Simulation summary

With PET-OMat-S (machine-learned potential), we obtain for Li3SrAlTe4 in P-43m (-2% biaxial strain in the (001) plane) a strain energy of 3.959 meV atom⁻¹ and a mean in-plane stress (negative in compression) of -1.004 GPa.
Calculations on Cu5Ni4Co in P-6m2, hexagonal (biaxial ε_∥ = +3%, (0001) plane) with AM05 yield a magnetic moment per atom of 0.2 μB/atom.
With SevenNet-l3i5 (machine-learned potential), we obtain for YSi2NbO8 in I-4 an enthalpy of formation of -2.8 eV per atom.
With PBE, we obtain for KSbS2 in R-3m, rhombohedral an atomic volume of 27 Å³/atom.